Q: What does rev-vdW-DF2//r²SCAN+rVV10 give for an inhibitor layer of benzenethiol (bound by PhSH → C6H5* + S* + ½ H2) on clean (0001) surface of ruthenium (1.57 nm² cell) (remark: r2SCAN+rVV10 missed its lab check on layers' densities and losses; the first product reacted further; this form may be reached only by further steps)?
A: The saturation coverage (until sites run out or further molecules gain over 2.0 eV less than the first) is 1.9 molecules per nm².

Task: estimate the rev-vdW-DF2//r²SCAN+rVV10 result for an inhibitor layer of methanethiol (bound by MeSH → CH3S* + ½ H2) on clean (110) surface of tungsten (1.48 nm² cell) (remark: r2SCAN+rVV10 missed its lab check on layers' densities and losses; its electronic state is in doubt).
Answer: saturation coverage (until sites run out or further molecules gain over 2.0 eV less than the first) 8.1 molecules per nm²

Task: estimate the ωB97M-V//r²SCAN+rVV10 result for an inhibitor layer of isopropanol (bound by iPrOH → C3H7O* + H*, opening a bond of the surface) on non-crystalline SiO2 with 4.1 surface OH groups per square nanometer (1.45 nm² cell) (remark: r2SCAN+rVV10 missed its lab check on layers' densities and losses; one more molecule would fit; one patch of a glass that a learned potential made; sensitive to the site; the slab has a lower form; this layer may not form).
Answer: saturation coverage (until sites run out or further molecules gain over 0.7 eV less than the first) 1.4 molecules per nm²

Task: estimate the optB88-vdW//r²SCAN+rVV10 result for an inhibitor layer of benzotriazole (bound by benzotriazole + NH2* → C6H4N3* + NH3) on amorphous Si3N4 with 4.3 NH2 and 4.3 NH per nm² (1.16 nm² cell) (remark: r2SCAN+rVV10 missed its lab check on layers' densities and losses; one patch of a glass that a learned potential made; the slab has a lower form).
Answer: saturation coverage (until sites run out or further molecules gain over 0.6 eV less than the first) 3.4 molecules per nm²

Task: estimate the optB88-vdW//r²SCAN+rVV10 result for an inhibitor layer of (dimethylamino)trimethylsilane (bound by SiMe3(NMe2) → SiMe3(NMe2)*) on a-Al2O3 with 7.2 F/nm² (1.11 nm² cell) (remark: r2SCAN+rVV10 missed its lab check on layers' densities and losses; one more molecule would fit; one patch of a glass that a learned potential made; the slab has a lower form).
Answer: saturation coverage (until sites run out or further molecules gain over 0.5 eV less than the first) 0.9 molecules per nm²

Task: estimate the ωB97M-V//r²SCAN+rVV10 result for an inhibitor layer of methoxytrimethylsilane (bound by SiMe3(OMe) + H* → SiC3H9* + CH4O) on non-crystalline HfO2 with 6.7 surface OH groups per square nanometer (1.19 nm² cell) (remark: r2SCAN+rVV10 missed its lab check on layers' densities and losses; one patch of a glass that a learned potential made).
Answer: saturation coverage (until sites run out or further molecules gain over 0.5 eV less than the first) 3.3 molecules per nm²

Q: What does optB88-vdW//r²SCAN+rVV10 give for an inhibitor layer of 1,2-ethanedithiol (bound by ethanedithiol → C2H5S2* + ½ H2) on clean (100)-oriented TiN surface (1.78 nm² cell) (remark: r2SCAN+rVV10 missed its lab check on layers' densities and losses)?
A: The saturation coverage (until sites run out or further molecules gain over 0.9 eV less than the first) is 3.4 molecules per nm².

Task: estimate the rev-vdW-DF2//r²SCAN+rVV10 result for an inhibitor layer of trimethoxy(phenyl)silane (bound by SiPh(OMe)3 → SiC9H13O3* + ½ H2) on clean (111) surface of copper (1.48 nm² cell) (remark: r2SCAN+rVV10 missed its lab check on layers' densities and losses; the full layer is unfavourable at 200 °C and 100 Pa; this layer may not form).
Answer: saturation coverage (until sites run out or further molecules gain over 0.5 eV less than the first) 2.0 molecules per nm²

Task: estimate the RPBE//r²SCAN+rVV10 result for an inhibitor layer of pinacolborane (bound by HBpin → BC6H12O2* + ½ H2) on bare Mo(110) (1.54 nm² cell) (remark: r2SCAN+rVV10 missed its lab check on layers' densities and losses; this form may be reached only by further steps).
Answer: saturation coverage (until sites run out or further molecules gain over 1.8 eV less than the first) 2.6 molecules per nm²

Task: estimate the optB88-vdW//r²SCAN+rVV10 result for an inhibitor layer of aniline (bound by aniline + OH* → C6H6N* + H2O) on a-WO3 surface (4.1 OH nm⁻²) representing the native oxide of tungsten (1.46 nm² cell) (remark: r2SCAN+rVV10 missed its lab check on layers' densities and losses; one patch of a glass that a learned potential made; this layer may not form).
Answer: saturation coverage (until sites run out or further molecules gain over 0.5 eV less than the first) 2.7 molecules per nm²

Task: estimate the optB88-vdW//r²SCAN+rVV10 result for an inhibitor layer of bis(dimethylamino)dimethylsilane (bound by SiMe2(NMe2)2 + H* → SiC4H12N* + C2H7N) on amorphous TiO2 with 4.1 OH per nm² (1.46 nm² cell) (remark: r2SCAN+rVV10 missed its lab check on layers' densities and losses; one patch of a glass that a learned potential made).
Answer: saturation coverage (until sites run out or further molecules gain over 0.6 eV less than the first) 2.0 molecules per nm²